DFT results

## LiSrPO4 in P6_1
DFT (r2SCAN) results
electron DOS effective mass: 0.57 m₀
effective density of states in the conduction band at room temperature: 1.1e+19 cm⁻³
energy distance from the lowest conduction band to the next: 0.02 eV
effective mass of a hole (m*h): 28 m₀
DOS effective mass m*_DOS (holes): 24 m₀
valence band effective density of states Nv at room temperature: 3e+21 cm⁻³

## CoTi3Sn2(PO4)6 in P1
r2SCAN+U results
electron DOS effective mass: 27 m₀
effective density of states in the conduction band at room temperature: 3.5e+21 cm⁻³
energy distance to the next-lowest conduction band with the same spin orientation: 0.00 eV
absolute energy difference between the majority- and minority-spin conduction band edges: 0.00 eV
DOS effective mass m*_DOS (holes): 13 m₀
valence band effective density of states Nv at room temperature: 1.2e+21 cm⁻³

## CmTaO4 in P2/c
DFT (r2SCAN) results
electron DOS effective mass: 4.4 m₀
effective density of states in the conduction band at room temperature: 2.3e+20 cm⁻³
energy distance to the next-lowest conduction band with the same spin orientation: 0.12 eV
effective mass of a hole (m*h): 14 m₀
DOS effective mass m*_DOS (holes): 17 m₀
valence band effective density of states Nv at room temperature: 1.8e+21 cm⁻³

## tokyoite (Ba2MnV2O8(OH))
r2SCAN+U results
electron DOS effective mass: 4.8 m₀
effective density of states in the conduction band at room temperature: 2.6e+20 cm⁻³
energy distance to the next-lowest conduction band with the same spin orientation: 0.73 eV
absolute energy difference between the majority- and minority-spin conduction band edges: 1.52 eV
effective mass of a hole (m*h): 4.0 m₀
DOS effective mass m*_DOS (holes): 4.2 m₀